With GGA-PBEsol, we obtain for a neutral Br vacancy in K4H2ClBr in P2/m (32-atom cell) a theoretical largest energy gap near the Fermi level of 2.380 eV and a theoretical E_LUMO − E_HOMO of 0.363 eV. With HSE, we obtain for InScY2N4 in Cmmm, orthorhombic a theoretical largest energy gap near the Fermi level of 1.932 eV and a theoretical E_LUMO − E_HOMO of 1.932 eV. With HSE, we obtain for a substitutional Sb impurity at the vanadium site (site 3 of 3) in SnV3O8 in P1, triclinic (substituted fraction x = 1/9) a theoretical largest energy gap near the Fermi level of 2.248 eV, a theoretical E_LUMO − E_HOMO of 2.248 eV, a net spin magnetic moment per cell of 9 μ_B and a highest spin magnetic moment among all atomic sites of 1.528 μ_B. Calculations on a neutral Sb vacancy defect (site 3 of 3) in ordered InAs0.25Sb0.75 in Pm, monoclinic (32-site supercell) with HSE yield a theoretical largest energy gap near the Fermi level of 0.383 eV and a theoretical E_LUMO − E_HOMO of 0.000 eV. Calculations on a neutral O vacancy in RbGeO6I in P312 (27-atom cell) with HSE yield a theoretical largest energy gap near the Fermi level of 3.652 eV and a theoretical E_LUMO − E_HOMO of 3.652 eV. Calculations on Co substituting for Cu in LaCuO2 in P63/mmc (1 in 8) with HSE yield a theoretical largest energy gap near the Fermi level of 2.858 eV, a theoretical E_LUMO − E_HOMO of 2.858 eV, a net spin magnetic moment per cell of 2 μ_B and a highest spin magnetic moment among all atomic sites of 1.987 μ_B. With HSE, we obtain for a substitutional Sb impurity at the Te site (site 7 of 7) in Zn5Cd2Te7 in P1, triclinic (substituted fraction x = 1/14) a theoretical largest energy gap near the Fermi level of 1.691 eV and a theoretical E_LUMO − E_HOMO of 0.000 eV. With PBEsol+D3(BJ), we obtain for 4H-GeC in P63mc a theoretical largest energy gap near the Fermi level of 2.129 eV and a theoretical E_LUMO − E_HOMO of 2.129 eV.